Calculated properties

Calculations on neutral interstitial Zn (Zn<sub>i</sub>) in Zn<sub>7</sub>NiY<sub>2</sub> (P-4m2, #115) (30-atom cell, from the pure elements) with OFR2 (remark: doubtful: it includes the strain energy of another functional's geometry) yield a defect formation energy of 0.4 eV.